compound; symmetry; system; functional; remark; result
Al8N2P4SbAs; Amm2; -; r2SCAN-L; -; density of states within about 0.4 eV of the Fermi level 0.047 states/eV per atom
MgNbPd6; P4/mmm; neutral Mg-on-Nb antisite, 32-atom cell; HSE; -; density of states within about 0.4 eV of the Fermi level 0.471 states/eV per atom
ScGe; C2/c, #15; -; WC; -; density of states within about 0.4 eV of the Fermi level 0.521 states/eV per atom
Bi3In3Se3S5; P1, #1; -; r²SCAN; -; "density of states within about 0.4 eV of the Fermi level 0.235 states/eV per atom; energy of mixing from In3Bi3Se8 and In3Bi3S8 in the R-3m structure 4.145 meV/atom"
ordered Sn0.125Ge0.875; C2/m, #12; V_Ge[0] center (site 1 of 5), calculated in a cell of 32 atoms; GGA-PBEsol; -; density of states within about 0.4 eV of the Fermi level 0.207 states/eV per atom
Pd2Ge; P31m, #157; Ni_Ge center (site 1 of 2), 1 out of 9; PBEsol+SOC; -; "density of states within about 0.4 eV of the Fermi level 0.509 states/eV per atom; net spin moment of the cell 1.199 μB; largest spin moment on one atom 0.686 μB; largest orbital moment on one atom, in size 0.136 μB"
Mg5RhAg; P4/mmm; Au substituting for Ag, 1 in 4; LAK; -; density of states within about 0.4 eV of the Fermi level 0.374 states/eV per atom
Pd13Al9; P-3m1; Pt substituting for Pd (site 1 of 4), 1 in 26; GGA-PBEsol; -; density of states within about 0.4 eV of the Fermi level 0.314 states/eV per atom
Ti5NaSe8; C2/m, #12; -; r2SCAN+SOC; -; density of states within about 0.4 eV of the Fermi level 0.668 states/eV per atom
Ti4N2PSb; P-6m2, #187; V_Sb[0] center, calculated in a cell of 32 atoms; HISS; -; density of states within about 0.4 eV of the Fermi level 0.382 states/eV per atom
HfTiIr2Co2Zn2; P-4m2; Mg substituting for Ti, 1 in 4; r2SCAN+SOC; -; density of states within about 0.4 eV of the Fermi level 0.314 states/eV per atom
Ga5N3P2; R3m, #160; Eu_Ga center (site 3 of 5), 1 out of 15; HSE; doubtful: the cell's symmetry or starting geometry may have kept it from a lower structure; "density of states within about 0.4 eV of the Fermi level 0.085 states/eV per atom; spin polarisation near the Fermi level 36.35 %"